Calculated properties

Within rev-vdW-DF2, the (100) surface of Rb2SrSnTe4 (space group I-42m) (13.0 Å film) is found to have an electron affinity of 3.9 eV.
A two-dimensional structure of aluminium monoselenide (space group P63mc, no. 186) (1 layer) was studied in BLYP+D3(BJ), where its electron affinity equals 3.3 eV.
Within GGA-PBEsol, the (001) surface of Li3Ba2NbN4 (space group C2/c) (9.6 Å film) is found to have an electron affinity of 1.4 eV.
Within PBEsol+D3(BJ), a two-dimensional structure of SnTeS4 (space group Pmn21, no. 31) (3 layers) is found to have an electron affinity of 5.2 eV.
Within r²SCAN+rVV10, a two-dimensional structure of CuTlSe (space group P4/nmm, no. 129) (1 layer) is found to have an electron affinity of 2.4 eV.
Within HSEsol, the (11-20) surface of TlO3Cl (space group R3m) (11.9 Å film) is found to have an electron affinity of 2.2 eV.
Within HSE, the (10-10) surface of Sr3P2 (space group P-3m1) (13.2 Å film) is found to have an electron affinity of 3.3 eV.
The (100) surface of FrAlPo2 (space group C2/c) (11.2 Å film) was studied in HSE, where its electron affinity equals 2.7 eV.
Within r²SCAN+D3(BJ)-ATM, the Al3GaN3As (11-20) surface (space group P3m1, no. 156) (8.2 Å film) is found to have an electron affinity of 3.7 eV.
the ordered Cd0.8Zn0.2S (100) surface (space group Imm2, no. 44) (4.0 Å film) was studied in r²SCAN, where its electron affinity equals 3.6 eV.
A neutral Te-on-Zr antisite in a sheet of ZrTeS4 (36-atom cell) was studied in HISS, where its electron affinity equals 4.7 eV.
The (110) surface of Cs2LuAgF6 (space group Fm-3m) (6.4 Å film) was studied in GGA-PBEsol, where its electron affinity equals 3.2 eV.